DFT results

formula & space group & system & functional & remark & result & experiment \\
\hline
C40 NbSi2 & P6222 & -1.5% biaxial strain in the (10-10) plane & r2SCAN meta-GGA & - & unit-cell edge length c 6.477 Å; theoretical density 5.814 g/cm^3; average distance from each atom to its closest neighbor 2.542 Å; shortest Nb–neighbor distance in the first coordination shell 2.576 Å; maximum distance from Nb to its first-shell neighbors 2.856 Å; relative change in the (10-10) interplanar spacing 0.619 % & unstrained NbSi2 (C40, P6222): density 5.66 g/cm³; unstrained NbSi2 (CrSi2 type (C40), P6222): a = 4.785, c = 6.576 Å (X-ray diffraction) \\
SrRhIrGe2 & I-4m2 & +0.5% biaxial strain in the (110) plane & PBEsol+DMFT & - & calculated E_gap 0.00 eV & - \\
MnFe4Pt3 & Pm & - & HSE06 hybrid DFT & doubtful: it includes the strain energy of another functional's geometry & heat of formation -0.18 eV per atom & - \\
gamma-magnesium orthogermanate & - & - & SevenNet-0 (machine-learned potential) & - & heat of formation -2.37 eV per atom & - \\
PtAgO2 & P2/m & - & SevenNet-l3i5 (machine-learned potential) & - & heat of formation -0.33 eV per atom & - \\
In2B2N3As & Imm2, No. 44 & - & r2SCAN meta-GGA & doubtful: it includes the strain energy of another functional's geometry & heat of formation 0.05 eV per atom & - \\
TlBa2PCl2 & P-6m2, No. 187 & - & r2SCAN meta-GGA & - & frequency of the lowest Γ-point optical mode (negative values denote imaginary frequencies) 25.77 cm-1 & - \\
InPt4La & Cmmm, No. 65 & - & DFT (PBEsol) & - & calculated E_gap 0.00 eV & - \\
ScLiRb2H6 & Fm-3m, No. 225 & - & r2SCAN meta-GGA & doubtful & reciprocal of the direction-averaged inverse hole effective mass 1.955 m₀ & - \\
Ga2V6C & I4/mmm, No. 139 & +0.75% biaxial strain parallel to (100) & DFT (PBEsol) & - & calculated E_gap 0.00 eV & - \\
SrLa2HfO6 & R-3 & - & SevenNet-l3i5 (machine-learned potential) & - & volume 16.3 Å3/atom & - \\
Ru3Ca2O8 & C2/m, No. 12 & - & HSEsol & doubtful: the cell isn't fully relaxed & max. atomic spin moment ms 1.299 μ_B & - \\